DFT-PBEsol gives CdZnSnO4 in Imma (+1.6% biaxial strain in the (010) plane, other dimensions held) a mean distance to the closest neighbouring atom of 2.081 Å, a smallest first-neighbour distance of oxygen of 1.989 Å and a longest O–neighbour distance in the first coordination sphere of 2.359 Å.
DFT-PBE predicts that a 2D form of LiGaSSe has a mean distance to the closest neighbouring atom of 2.469 Å, a vertical distance between the top and bottom atoms of 5.686 Å, a lattice parameter a of 3.486 Å and an average Li-site bond length (4 nearest neighbors) of 2.655 Å.
DFT-PBEsol predicts that Cd5PbSe6 in P-3m1 (on the lattice of Cd5HgSe6) has a mean distance to the closest neighbouring atom of 2.795 Å and an average Pb-site bond length (6 nearest neighbors) of 2.967 Å.
DFT-PBE gives double perovskite Cs$_2$KInF$_6$ (+1.5% shear strain between [110] and [001]) a mean distance to the closest neighbouring atom of 2.405 Å, a smallest first-neighbour distance of cesium of 3.319 Å and a longest Cs–neighbour distance in the first coordination sphere of 3.376 Å.
DFT-PBE gives monoclinic In$_5$AlN$_3$Sb$_3$ in Pm, No. 6 (on the lattice of Ga5AlN3Sb3) a mean distance to the closest neighbouring atom of 2.266 Å and a mean radius of the first coordination shell around the indium site of 2.647 Å.
DFT-PBEsol predicts that PbSrNF in R3m (on the lattice of BaSrNF) has a mean distance to the closest neighbouring atom of 2.478 Å and an average Pb-site bond length (3 nearest neighbors) of 2.523 Å.
DFT-PBEsol gives rhombohedral ScGaN$_2$ in R$\bar{3}$m, No. 166 (on the lattice of ScAlN2) a mean distance to the closest neighbouring atom of 2.122 Å and an average Ga-site bond length (6 nearest neighbors) of 2.107 Å.
rVV10 gives Ba2TiSnO6 in P4mm (on the lattice of Pb2TiSnO6) a mean distance to the closest neighbouring atom of 2.112 Å and an average Ba-site bond length (8 nearest neighbors) of 2.777 Å.
DFT-r2SCAN gives monoclinic GeSi$_7$ in Pm, No. 6 (+2.4% uniaxial strain along [001], other dimensions held) a mean distance to the closest neighbouring atom of 2.375 Å, a smallest first-neighbour distance of germanium of 2.399 Å and a longest Ge–neighbour distance in the first coordination sphere of 2.426 Å.
DFT-PBEsol predicts that Ni3Al4 in C2/m (-2.4% uniaxial strain along [100], other dimensions held) has a mean distance to the closest neighbouring atom of 2.373 Å, a smallest first-neighbour distance of nickel of 2.337 Å and a longest Ni–neighbour distance in the first coordination sphere of 2.486 Å.
DFT-PBE predicts that a 2D form of TaVNb$_2$S$_8$ (-2.4% biaxial strain in its plane) has a mean distance to the closest neighbouring atom of 2.417 Å, a vertical distance between the top and bottom atoms of 3.167 Å, a smallest first-neighbour distance of sulfur of 2.386 Å and a longest S–neighbour distance in the first coordination sphere of 2.472 Å.
DFT-PBE gives orthorhombic In$_2$Al$_2$AsSb$_3$ in Pmm2, No. 25 (on the lattice of In2Al2PSb3) a mean distance to the closest neighbouring atom of 2.636 Å and an average As-site bond length (4 nearest neighbors) of 2.602 Å.
DFT-PBEsol predicts that orthorhombic TaNbP$_2$ in Pmm2, No. 25 (+3.6% shear strain between [001] and [010]) has a mean distance to the closest neighbouring atom of 2.478 Å, a smallest first-neighbour distance of phosphorus of 2.477 Å and a longest P–neighbour distance in the first coordination sphere of 2.571 Å.
PBE+D3(BJ) predicts that trigonal Al$_4$Se$_3$S in P3m1, No. 156 (on the lattice of Ga4Se3S) has a mean distance to the closest neighbouring atom of 2.433 Å and an average Al-site bond length (4 nearest neighbors) of 2.464 Å.
DFT-PBEsol predicts that a 2D form of Ga$_3$P$_2$N has a mean distance to the closest neighbouring atom of 1.974 Å, a vertical distance between the top and bottom atoms of 0.000 Å, a lattice parameter a of 6.299 Å and a mean radius of the first coordination shell around the gallium site of 1.841 Å.
DFT-r2SCAN gives monoclinic Pb$_3$Ge$_7$C$_2$ in Cm, No. 8 (on the lattice of Sn3Ge7C2) a mean distance to the closest neighbouring atom of 2.269 Å and an average Pb-site bond length (4 nearest neighbors) of 2.596 Å.